First-principles data

- BaPb2Br5Cl (Cm): DFT (r2SCAN) ε(0) 16.9
- Ga2BP3 (Cmc21), +1.5% uniaxial strain along [010], other dimensions held: DFT-PBEsol (remark: doubtful) ε(0) 12.5
- CsGaTe2 (C2/c): DFT-PBEsol ε(0) 10.7
- perovskite lanthanum scandate, uniaxial [010] strain of +2.4%: DFT (r2SCAN) ε(0) 31.7 [measured: unstrained LaScO3 (Pnma): static permittivity = 30 (298 K)]
- PdTl2F6 (Fm-3m), uniaxial [110] strain of -2.25%: DFT-PBEsol (remark: doubtful: two programs disagree under PBEsol) ε(0) 15.5
- strontium diphosphate (Sr2P2O7) (C2/m), [001], [010] shear strain component = +1.12%: DFT-PBEsol ε(0) 8.2 [measured: unstrained Sr2P2O7 (α, Pnma): static permittivity = 7.1 (ceramic, microwave frequency)]
- La2SSeH2 (P-3m1): DFT-PBEsol ε(0) 14.7
- YCuSnSe2S (Cc), (100) in-plane biaxial strain of +2.4%: DFT (r2SCAN) ε(0) 21.7
- MgCdZn2S4 (Cm), +0.8% biaxial strain in the (001) plane: DFT-PBEsol ε(0) 8.7
- SiC3O8 (C2): DFT-PBEsol ε(0) 5.7
- vacancy-ordered double perovskite cesium hafnium bromide: DFT-PBEsol ε(0) 7.2
- BaLaBS4 (C2/m): DFT (r2SCAN) ε(0) 13.5
- ordered Cs1.5Li0.5Mo0.5W0.5O4 (P3m1): DFT-PBEsol ε(0) 8.0
- KIrS2 (R3m): DFT-PBEsol (remark: doubtful) ε(0) 10.8
- CsLiCdO2 (C2/m): DFT-PBEsol ε(0) 15.1
- ScCuSe2 (P-421m): DFT (r2SCAN) (remark: doubtful) ε(0) 22.2